When an Ag-on-Pb substitution (Ag_Pb) (site 1 of 3) in MgPb3Sn2S6 [P3m1] (1 in 9) is calculated with PET-OMAD-S (machine-learned potential), the substitution energy is 0.88 eV. When Ca2Pb4Te3Se3 [Pmmm] is calculated with DFT (r2SCAN), the onset of strong absorption (10 per μm) is 1.991 eV, the reflectance at 589 nm is 44.58 %, the refractive index at 589 nm is 4.894, the extinction coefficient at 589 nm is 0.764, the refractive index at 193 nm is 0.860 and the extinction coefficient at 193 nm is 1.873. When a rutile-type ruthenium dioxide(100) slab (11.2 Å film) is calculated with DFT (PBEsol), the mean distance to the nearest neighbour is 1.917 Å, the distance between the film's outermost nuclei is 10.88 Å and the shortest distance between two atoms is 1.888 Å. When a neutral vacant Nb site (Va_Nb) in HfTa2Nb2C5 [R-3m] (40-atom cell, from the pure elements) is calculated with PET-OMat-S (machine-learned potential), the formation energy is 4.94 eV. When Ti substituting for Sc (8-fold site) in Sc3NiC4 [Immm] (1 in 12) is calculated with hybrid DFT (HSE06), the density of states within about 0.4 eV of the Fermi level is 0.180 states/eV per atom. When the (100) surface of BaPdP [I41md] (8.7 Å film) is calculated with rev-vdW-DF2, the computed band gap is 0.00 eV. We ran hybrid DFT (HSE06) on FeCo8Ni3 [P-31m] (remark: doubtful: it includes the strain energy of another functional's geometry) and found that its formation energy is -0.09 eV/atom. When neutral Fe on the Pt site (Fe_Pt) in Fe3PtNi4 [R-3m] (32-atom cell, from the pure elements) is calculated with N12 (remark: doubtful: it includes the strain energy of another functional's geometry), the formation energy is 0.80 eV. We ran hybrid DFT (HSE06) on an Ag8Ga(110) slab [I4/mmm] (12.1 Å film) and found that its density of states within about 0.2 eV of the Fermi level is 0.259 states/eV per atom. When BaAs [P-62m] is calculated with PET-OMat-S (machine-learned potential), the bulk modulus is 31 GPa. We ran DFT (r2SCAN) on U4ReOsAl6 [P-3m1] (remark: doubtful: it includes the strain energy of another functional's geometry) and found that its formation energy is -0.35 eV/atom. We ran HSE12s on a Nb3TiC2Ge2(11-20) slab [P3m1] (7.9 Å film) and found that its computed band gap is 0.00 eV. We ran HISS on a neutral O vacancy (next to 2 Ta) in Ba3FeTa2O9 [P-3m1] (30-atom cell) and found that its net spin moment of the cell is 8 μB and its largest spin moment on one atom is 3.631 μB. We ran SevenNet-0 (machine-learned potential) on the (11-20) surface of NiAs-type AlP [P63/mmc] (8.9 Å film) and found that its surface energy is 0.68 J/m2. We ran hybrid DFT (HSE06) on a PdCuAsO(100) slab [P4/nmm] (7.8 Å film) and found that its computed band gap is 0.00 eV. We ran TASK on a hexagonal diamond silicon(10-11) slab [P6_3/mmc] (4.4 Å film, hydrogen-capped) and found that its ionization energy is 5.24 eV.